Q: What does ωB97M-V//ωB97X-D3(BJ) give for the NFBr + Br⁻ channel of DEA to gaseous NFBr2 (remark: not checked against measurements)?
A: The thermodynamic threshold energy at 0 K is -2.16 eV.

Task: estimate the ωB97M-V//ωB97X-D3(BJ) result for dissociative electron attachment to gas-phase SiF2(NiPr2) producing SiF2⁻ and NiPr2 (remark: not checked against measurements).
Answer: thermodynamic threshold energy at 0 K 1.62 eV

Task: estimate the B2GP-PLYP-D3(BJ)//ωB97X-D3(BJ) result for the gas-phase ion-pair formation e⁻ + GaCl2(OiPr) → GaCl(OiPr)⁺ + Cl⁻ + e⁻ (remark: not checked against measurements).
Answer: thermodynamic threshold energy at 0 K 8.10 eV

Task: estimate the B2GP-PLYP-D3(BJ)//ωB97X-D3(BJ) result for the gas-phase dissociative ionization e⁻ + GeMe3I → GeMe2I⁺ + CH3 + 2 e⁻ (remark: not checked against measurements).
Answer: thermodynamic threshold energy at 0 K 10.01 eV

Task: estimate the PBE0-D3(BJ)//ωB97X-D3(BJ) result for the gas-phase ion-pair formation e⁻ + SiMe(OH) → SiMe⁺ + OH⁻ + e⁻ (remark: not checked against measurements).
Answer: thermodynamic threshold energy at 0 K 10.57 eV

Q: What does CCSD(T)//ωB97X-D3(BJ) give for the gas-phase dissociative ionization e⁻ + RhOI → RhI + O⁺ + 2 e⁻ (remark: not checked against measurements; a large triples correction)?
A: The thermodynamic threshold energy at 0 K is 17.36 eV.

Task: estimate the B2GP-PLYP-D3(BJ)//ωB97X-D3(BJ) result for the gas-phase dissociative ionization e⁻ + SiMe(OMe)3 → SiMe(OMe)2⁺ + OCH3 + 2 e⁻ (remark: not checked against measurements).
Answer: thermodynamic threshold energy at 0 K 11.09 eV

Q: What does ωB97M-V//ωB97X-D3(BJ) give for the gas-phase dissociative electron attachment e⁻ + GeMe(NMe2) → GeMe⁻ + NMe2 (remark: not checked against measurements)?
A: The thermodynamic threshold energy at 0 K is 2.53 eV.

Task: estimate the CCSD(T)//ωB97X-D3(BJ) result for the ionizing collision of an electron with a free WBr2 molecule producing WBr + Br⁺ + 2e (remark: not checked against measurements).
Answer: thermodynamic threshold energy at 0 K 15.54 eV

Q: What does r2SCAN-D4//ωB97X-D3(BJ) give for the gas-phase dissociative ionization e⁻ + GeF2Cl → GeF2 + Cl⁺ + 2 e⁻ (remark: not checked against measurements)?
A: The thermodynamic threshold energy at 0 K is 14.89 eV.

Q: What does r2SCAN-D4//ωB97X-D3(BJ) give for the gas-phase dissociative ionization e⁻ + GeH3(OiPr) → GeH3⁺ + OiPr + 2 e⁻ (remark: not checked against measurements)?
A: The thermodynamic threshold energy at 0 K is 11.65 eV.

Q: What does PBE0-D3(BJ)//ωB97X-D3(BJ) give for the gas-phase ion-pair formation e⁻ + PMe2(NHtBu) → PMe2⁻ + NHtBu⁺ (rearranged) + e⁻ (remark: not checked against measurements)?
A: The thermodynamic threshold energy at 0 K is 7.56 eV.

Task: estimate the B2GP-PLYP-D3(BJ)//ωB97X-D3(BJ) result for the gas-phase dissociative ionization e⁻ + Sn(OMe)4 → Sn(OMe)3 + OCH3⁺ (rearranged) + 2 e⁻ (remark: not checked against measurements).
Answer: thermodynamic threshold energy at 0 K 10.28 eV

Task: estimate the r2SCAN-D4//ωB97X-D3(BJ) result for the gas-phase dissociative electron attachment e⁻ + 1,4-C6H4(NH2)2 → C6H6N (SMILES Nc1cc[c]cc1) + NH2⁻ (parent molecule: 1,4-diaminobenzene) (remark: not checked against measurements).
Answer: thermodynamic threshold energy at 0 K 3.59 eV

Q: What does PBE0-D3(BJ)//ωB97X-D3(BJ) give for the gas-phase dissociative ionization e⁻ + Nb(OH)3 → Nb(OH)2 + OH⁺ + 2 e⁻ (remark: not checked against measurements; a ground state's spin is unsure)?
A: The thermodynamic threshold energy at 0 K is 17.17 eV.

Task: estimate the CCSD(T)//ωB97X-D3(BJ) result for the gas-phase dissociative ionization e⁻ + tBuCHO → (CH3)3CCO + H⁺ + 2 e⁻ (parent molecule: 2,2-dimethylpropanal).
Answer: thermodynamic threshold energy at 0 K 17.37 eV

Task: estimate the r2SCAN-D4//ωB97X-D3(BJ) result for the gas-phase ion-pair formation e⁻ + ZrMeCl → ZrCl⁺ + CH3⁻ + e⁻ (remark: not checked against measurements; a ground state's spin is unsure).
Answer: thermodynamic threshold energy at 0 K 9.69 eV

Task: estimate the CCSD(T)//ωB97X-D3(BJ) result for the gas-phase dissociative ionization e⁻ + AlMe(NH3) → Al(NH3) + CH3⁺ + 2 e⁻ (remark: not checked against measurements; a structure keeps a stray imaginary mode).
Answer: thermodynamic threshold energy at 0 K 12.78 eV

Task: estimate the PBE0-D3(BJ)//ωB97X-D3(BJ) result for dissociative electron attachment to gas-phase CrOCl3 yielding CrOCl2⁻ + Cl (remark: not checked against measurements).
Answer: thermodynamic threshold energy at 0 K -0.75 eV

Task: estimate the PBE0-D3(BJ)//ωB97X-D3(BJ) result for the gas-phase dissociative ionization e⁻ + GaFCl → GaCl⁺ + F + 2 e⁻ (remark: not checked against measurements).
Answer: thermodynamic threshold energy at 0 K 12.87 eV

Q: What does PBE0-D3(BJ)//ωB97X-D3(BJ) give for the gas-phase dissociative electron attachment e⁻ + Hnacnac → nacnac + H⁻ (parent molecule: N,N'-dimethyl-2,4-pentanediimine (enamine), nacnac: the neutral radical of the N,N'-dimethyl-2,4-pentanediiminato ligand) (remark: not checked against measurements)?
A: The thermodynamic threshold energy at 0 K is 3.22 eV.

Q: What does ωB97M-V//ωB97X-D3(BJ) give for the ReO2(OH) + O⁻ channel of DEA to gaseous ReO3(OH) (remark: not checked against measurements)?
A: The thermodynamic threshold energy at 0 K is 4.16 eV.

Q: What does ωB97M-V//ωB97X-D3(BJ) give for dissociative electron attachment to gas-phase BF(OH)2 yielding B(OH)2⁻ + F (remark: not checked against measurements)?
A: The thermodynamic threshold energy at 0 K is 6.70 eV.

Q: What does ωB97M-V//ωB97X-D3(BJ) give for the gas-phase dissociative ionization e⁻ + PH2(SMe) → PH(SMe) + H⁺ + 2 e⁻ (remark: not checked against measurements)?
A: The thermodynamic threshold energy at 0 K is 16.61 eV.